crystal & symmetry & method & result \\
\hline
monoclinic Ba$_{2}$AlGeP & P2$_{1}$/m & r2SCAN+rVV10 & ⟨q$_{Bader}$⟩(Ba) 1.30 e; ⟨q$_{Bader}$⟩(Al) 1.45 e; ⟨q$_{Bader}$⟩(Ge) -2.07 e; ⟨q$_{Bader}$⟩(P) -1.98 e \\
orthorhombic Zr$_{3}$AuS & Cmcm & r²SCAN & ⟨q$_{Bader}$⟩(Zr) 1.37 e; ⟨q$_{Bader}$⟩(Au) -2.21 e; ⟨q$_{Bader}$⟩(S) -1.89 e \\
triclinic BaFe(BO$_{3}$)$_{2}$ & P-1 & r2SCAN+U & ⟨q$_{Bader}$⟩(Ba) 1.69 e; ⟨q$_{Bader}$⟩(Fe) 2.06 e; ⟨q$_{Bader}$⟩(B) 2.41 e; ⟨q$_{Bader}$⟩(O) -1.43 e \\
orthorhombic Y$_{2}$NiGe$_{3}$ & Pmm2 & r²SCAN & ⟨q$_{Bader}$⟩(Y) 1.70 e; ⟨q$_{Bader}$⟩(Ni) -0.77 e; ⟨q$_{Bader}$⟩(Ge) -0.88 e \\
Sb3AsTe3 & R-3m & r2SCAN+rVV10 & ⟨q$_{Bader}$⟩(Sb) 0.50 e; ⟨q$_{Bader}$⟩(As) -0.31 e; ⟨q$_{Bader}$⟩(Te) -0.39 e \\
monoclinic La$_{2}$YZrP$_{4}$ & P2/m & r²SCAN & ⟨q$_{Bader}$⟩(La) 1.63 e; ⟨q$_{Bader}$⟩(Y) 1.83 e; ⟨q$_{Bader}$⟩(Zr) 1.88 e; ⟨q$_{Bader}$⟩(P) -1.74 e \\
rhombohedral Rb$_{3}$Tl$_{3}$HgCl$_{8}$ & R-3m & r2SCAN+rVV10 & ⟨q$_{Bader}$⟩(Rb) 0.86 e; ⟨q$_{Bader}$⟩(Tl) 0.74 e; ⟨q$_{Bader}$⟩(Hg) 0.96 e; ⟨q$_{Bader}$⟩(Cl) -0.72 e \\
tetragonal Ba$_{2}$FeReO$_{6}$ & I4/mmm & r2SCAN+U & ⟨q$_{Bader}$⟩(Ba) 1.60 e; ⟨q$_{Bader}$⟩(Fe) 1.52 e; ⟨q$_{Bader}$⟩(Re) 2.78 e; ⟨q$_{Bader}$⟩(O) -1.25 e \\
hexagonal Ca$_{2}$CuZn$_{2}$As$_{3}$ & P6$_{3}$/mmc & r²SCAN & ⟨q$_{Bader}$⟩(Ca) 1.44 e; ⟨q$_{Bader}$⟩(Cu) -0.13 e; ⟨q$_{Bader}$⟩(Zn) 0.56 e; ⟨q$_{Bader}$⟩(As) -1.29 e \\
monoclinic K$_{2}$Sc$_{2}$ZrS$_{6}$ & C2/m & r2SCAN+rVV10 & ⟨q$_{Bader}$⟩(K) 0.82 e; ⟨q$_{Bader}$⟩(Sc) 1.88 e; ⟨q$_{Bader}$⟩(Zr) 2.23 e; ⟨q$_{Bader}$⟩(S) -1.27 e \\
tetragonal Sr$_{2}$Rh$_{4}$Bi$_{3}$Sb & P-4m2 & r²SCAN & ⟨q$_{Bader}$⟩(Sr) 1.43 e; ⟨q$_{Bader}$⟩(Rh) -0.74 e; ⟨q$_{Bader}$⟩(Bi) 0.03 e; ⟨q$_{Bader}$⟩(Sb) -0.01 e \\
orthorhombic GeTeCl$_{2}$ & Pnna & r2SCAN+rVV10 & ⟨q$_{Bader}$⟩(Ge) 1.15 e; ⟨q$_{Bader}$⟩(Te) -0.10 e; ⟨q$_{Bader}$⟩(Cl) -0.52 e \\